First-principles data

| formula | symmetry | case | functional | remark | result |
|---|---|---|---|---|---|
| Al substituting for In, with F added, near the a-HfO2/a-In2O3 interface | - | 3.0 Å into the amorphous In2O3 from interface 1 | HSE06 | one site in one model; shallow levels aren't counted; includes a wider rearrangement of the stack | equilibrium charge state for E_F = E_VBM of a-In2O3 1 e; stable charge state at the CBM of amorphous In2O3 -1 e |
| wurtzite AlN | - | B_Al–Y_Al complex, charge -1, Cs symmetry, local vibrational mode: the 2nd highest of 3, mostly of atoms other than the defect's B, in a phonon gap | PBEsol at r2SCAN's lattice | its lab check passed, but had no case like this | ω_harm 602 cm^-1 |
| monoclinic HfO2 | P21/c | V_Hf–H_i complex, net spin 0 μB at charge -1 and 1 μB at charge -2, in a metastable form at charge -2 | r2SCAN | one charge is never the lowest (negative U) | ΔQ (-1/-2) 7.27 amu^½ Å; peak atomic displacement for the -1/-2 charge-state pair 1.12 Å |
| reaction Pt(MeCp)(CH3)3* → Pt(MeCp)(CH2)(CH3)2* + H* on Pt(111) | - | - | harmonic transition-state theory on rev-vdW-DF2 | this method missed its lab check on barriers; an adsorbate's ring lies on the surface, and has nearly left its metal | lg(k_rev/s⁻¹) at 300 °C, site-normalised, unit coverages -6.9 |
| α-cristobalite SiO2(101) with 4.9 single silanols per nm² | - | band of the Hf-O stretch of O bonded to Hf and La (mixed with the motion of the slab's own bonds; one mode per cell) at the reacting site after the step La-O-H* + Hf(NMe2)4 → La-O-Hf(NMe2)3* + HNMe2 (earlier: LaCp3 binds at O-H and loses Cp as CpH, then H2O replaces the grafted group's Cp with OH, releasing CpH (twice)), 1.6 nm² cell | PBEsol | not checked against measurements; another conformer than in r2SCAN+rVV10; other bonds also changed, which the equation doesn't show; the product may have lower forms; less sure, as it couples to atoms that were held; rough, from few k-points | in-plane infrared intensity I_x + I_y per cell 46 km/mol |
| non-crystalline HfO2 layer over a non-crystalline InGaZn4O7 underlayer | - | O atom (bonded to 2 Zn at 2.06 to 2.20 Å, 1 In at 2.14 Å and 1 Hf at 2.16 Å; 3.1 Å from the defect's centre; 1.0 Å into the amorphous InGaZn4O7 from the interface) at an O vacancy (charge +2; 0.6 Å into the amorphous InGaZn4O7 from the interface) in a stack | r2SCAN ΔSCF on HSE06 geometries | atoms' shifts narrowly missed their lab check; one small model of the interface; includes a wider rearrangement of the stack | O 1s core-level shift with respect to the mean binding energy in the interior of a-InGaZn4O7 without the defect -0.45 eV |
| amorphous indium-zinc oxide (1:3 In:Zn) | - | Zn atom (with a share of the trapped electrons; neighbours O at 1.98, 2.03 and 2.08 Å; nearest metal Zn at 2.86 Å; 4.31 Å from the defect) at interstitial H (charge -1; as a hydroxyl; nearest metals In at 2.4 Å, In at 2.5 Å, Zn at 2.6 Å, Zn at 2.8 Å and In at 3.0 Å) | LAK on r2SCAN geometries | such values missed their lab check; a learned potential made the glass; it may ionize in a larger cell; metals trap two of the electrons, and in HSE06 such forms are almost never as stable as charge +1 | C_Q(⁶⁷Zn) 11.0 MHz; electric field gradient asymmetry parameter 0.48 |
| TiN/o-Hf0.5Zr0.5O2/TiN stack in short circuit ((001)-oriented Pca2_1 film, Ti-terminated (111) electrodes) | - | 8 cation planes thick, ordered alloy, rock-salt TiN strained to fit the film, abrupt single-domain model, polarization counted from cubic fluorite, with Nb in place of the metal of the electrode's first plane at its top interface, polarized away from the top interface, at the interface that the polarization points toward | r2SCAN+rVV10 | not checked against measurements; the film became distorted at an interface; the film reconstructed here | areal density of O(film)–Ti(electrode) contacts 22.7 per nm²; shortest distance from a film oxygen atom to an electrode titanium atom 2.08 Å; average contact length d_avg from oxygen in the film to titanium in the electrode 2.18 Å; areal density of Hf(film)–Ti(electrode) contacts 11.4 per nm²; shortest distance from a film hafnium atom to an electrode titanium atom 2.87 Å; average contact length d_avg from hafnium in the film to titanium in the electrode 3.19 Å |
| reaction In(OH)2(H2O)-PH2 + CH3COOH (aq, In-P cleavage, InP cluster model) | - | 3 further explicit waters, etchant at 1 mol/L, a path on which the metal first binds the new group | ωB97M-V/SMD//B3LYP-D4 | this method missed its lab check; the metal has fewer neighbors than in many solids, so may react far more easily than its film; the metal may hold too few waters; ωB97M-V's barriers on metals are below measured ones | log10 of the Eyring rate constant per bond (s⁻¹) at 25 °C and 1 M etchant -4.4 |
| Si0.5Ge0.5(100)-(2×1), with one H on each dimer atom | - | surface Si atom (bonded to 3 Ge, and to W of the adsorbate; 0.1 Å below the adsorbate-free surface's top heavy atom) beside the adsorbed product of the step Si-H* + WF6 → Si-WF5* + HF, coverage 0.82 per nm² | r2SCAN on r2SCAN+rVV10 geometries | one random arrangement of the alloy; the product may have lower forms; less sure, as electrons probably drifted into a level that the hole pulls down | QTAIM charge of Si in the presence of the core hole, including the hole's charge -0.54 e |
| tantalum nitride (TaN) | P-6m2 | Ge_Ta, rich limits set by the pure elements or spontaneous vacancies, ignoring other compounds | optB86b-vdW on r2SCAN geometries | not checked against measurements | dissolution energy of Ge from bulk Ge (Ta-rich) 4.40 eV; dissolution energy of Ge from bulk Ge (N-rich) 1.73 eV |
| the reaction SiOC(CF3)(CHC(CF3)(O))* → hfac* + Si* on Rh(100) | - | hfac: hexafluoroacetylacetonate | r2SCAN+rVV10//rev-vdW-DF2 | not checked against measurements | ΔE_rxn (species adsorbed separately) -0.44 eV |